| crystal | space group | functional | theoretical band gap [eV] |
|---|---|---|---|
| AuCl3 | P21/c | PBEsol | 1.2 |